Computed values

We ran GGA-PBE on Si9C6N4 [Cm] and found that its volume is 10.7 Å³/atom.

When monoclinic Zn(OH)2·2H2O [C2] (compare: mixture) is calculated with LDA, the volume in LDA is 7.33 Å³ per atom and the formation energy in LDA is -1.341 eV per atom.

We ran r2SCAN+rVV10 on orthorhombic Ni(CN)2 [Cmcm] and found that its formation energy is 0.30 eV/atom. In the lab, Ni(CN)2 (phase not stated) shows a formation enthalpy of 30.5 kcal/mol (298 K, precipitated).

When monoclinic TlSbP2S6 [P21] is calculated with HSEsol, the volume is 24.2 Å³/atom.

When monoclinic potassium thorium iodide (KThI4) [C2/c] is calculated with HSE, the theoretical band gap is 0.00 eV.

When cubic Tl3PO4 [Fm-3m] is calculated with HSE, the theoretical least direct gap is 1.63 eV.

We ran r2SCAN+rVV10 on cubic cesium lutetium rhenium hydride (Cs2LuReH6) [Fm-3m] and found that its volume is 14.2 Å³/atom.

When monoclinic lithium iron fluoride (LiFe2F6) [C2] (start: HSE06) is calculated with DFT (HSE06), the band gap of the HSE06 run from which G0W0 starts is 1.66 eV.

We ran r²SCAN on MoSiAs [P4/nmm] and found that its net magnetic moment is 0.00 μB/atom.

We ran r2SCAN+rVV10 on rhombohedral lithium lutetium beryllium arsenide (Li2LuBe2As3) [R-3m] and found that its density is 5.44 g/cm³ and its cohesive energy is 3.80 eV/atom.

We ran r2SCAN+rVV10 on monoclinic rubidium silver copper iodide (RbAgCu2I4) [P2] and found that its volume is 34.9 Å³/atom.

We ran r2SCAN+U on Cs3CoO3(O2) [C2/m] and found that its theoretical band gap is 0.89 eV.

We ran G0W0 from r2SCAN, before the exciton on AlCl3 [C2/m] and found that its theoretical band gap by G0W0, before the exciton is 8.36 eV.

We ran LDA on cubic V-Ru-Be compound VRu4Be3 [Im-3m] and found that its density is 9.10 g/cm³ and its states at Fermi level is 0.67 per eV per atom.

When tetragonal niobium vanadium oxide (NbVO4) [I41] is calculated with r2SCAN+rVV10, the density is 5.24 g/cm³ and the cohesive energy is 6.70 eV/atom.

When rhombohedral Pb4GeTe5 [R-3m] is calculated with r2SCAN+rVV10, the theoretical band gap is 0.82 eV.

We ran LDA on triclinic lithium zinc indium sulfide (Li2ZnIn2S5) [P-1] and found that its net magnetic moment is 0.00 μB/atom.

When ZnCrF6 [R-3] is calculated with r²SCAN, the density is 4.02 g/cm³, the energy above competing phases is -38 meV/atom and the cohesive energy is 3.97 eV/atom.

When triclinic lanthanum iron rhenium oxide (La3Fe2Re2O12) [P1] is calculated with r²SCAN, the volume is 12.7 Å³/atom.

We ran GW (G0W0 from r2SCAN) on trigonal K2NaLiBe2F8 [P-3m1] and found that its theoretical band gap is 12.12 eV.

We ran HSE on Ba3FeO4 [P63/m] and found that its net magnetic moment is 0.50 μB/atom.

We ran r2SCAN+rVV10 on CsRbZrI6 [F-43m] and found that its volume is 42.8 Å³/atom.

When tetragonal Ni-Be-Bi compound Ni5Be3Bi2 [P4/nmm] is calculated with r2SCAN+rVV10, the formation energy is -0.23 eV/atom.

We ran GGA-PBE on orthorhombic potassium hafnium phosphide (K2HfP2) [Ibam] and found that its density is 3.30 g/cm³, its energy above competing phases is 6 meV/atom and its cohesive energy is 3.73 eV/atom.

We ran GGA-PBE on orthorhombic rubidium sodium gold oxide (RbNa2AuO2) [Pnnm] and found that its net magnetic moment is 0.00 μB/atom.

When monoclinic AlSb3O8 [C2] is calculated with r2SCANh, the net magnetic moment is 0.00 μB/atom.

When half-Heusler HfRhAs [F-43m] is calculated with GGA-PBE, the density is 10.50 g/cm³, the energy above competing phases is 24 meV/atom and the cohesive energy is 5.97 eV/atom.

When Ca2MoO4 [C2/m] (element: Li) is calculated with r²SCAN, the mean binding energy of Li in the voids is 1.14 eV per atom, the mean voltage on filling with Li is 1.14 V, the swelling on filling with Li is -3.6 %, the Li atoms taken up per formula unit is 1 and the energy above rivals once filled with Li is 139 meV per atom.

When Sc3CNF2 [P21/m] is calculated with r2SCAN+rVV10, the density is 3.78 g/cm³, the energy above competing phases is 30 meV/atom and the cohesive energy is 6.41 eV/atom.

When orthorhombic sodium zinc hydride (Na2ZnH4) [Pmn21] is calculated with HSE, the theoretical least direct gap is 5.18 eV.

We ran r2SCAN+rVV10 on monoclinic Mg(IO3)2 [P21] and found that its formation energy is -1.04 eV/atom.

When hexagonal barium tantalum oxide (Ba4Ta2O9) [P63/m] is calculated with r²SCAN, the net magnetic moment is 0.00 μB/atom.